DFT results

C₂H₄Bi₄ (Cc) by rVV10 → CBM effective mass 0.52 mₑ
ordered In₀.₃₇₅Ga₀.₁₂₅Al₀.₅Sb₀.₁₂₅As₀.₈₇₅ (Pm), (100) biaxial strain, ε∥ = +3.6%, ε⊥ = 0 by PET-OMat-S (machine-learned potential) → strain energy per atom 25.25 meV per atom, mean in-plane stress (negative in compression) 3.927 GPa
InNbTaSi (P3̄m1) by r2SCAN → mean atomic volume 19.2 Å^3/atom
La3Pd4Hg4 (Immm) by r2SCAN → heat of formation -0.69 eV atom⁻¹
WLi₂F₆ (P312) by OFR2 (remark: doubtful: it includes the strain energy of another functional's geometry) → energy per atom referenced to the P3̄1m-ordered phase with 67% unlike pairs 37.70 meV per atom
Ge2Bi2Se5 (Cm) by HSE06 → heat of formation -0.26 eV atom⁻¹
SrCuO6I (P-31m) by LDA (remark: doubtful: it includes the strain energy of another functional's geometry) → relative energy vs. P312 ordering 203.0 meV per atom
CuAu₂Y₃Mg₃ (P6̄2m), (112̄0) biaxial strain, ε∥ = +2.4%, ε⊥ = 0 by r2SCAN → average nearest-neighbor distance ⟨dNN⟩ 2.906 Å, shortest Cu–neighbor distance in the first coordination shell 2.737 Å, distance from Cu to its farthest first-shell neighbor 2.758 Å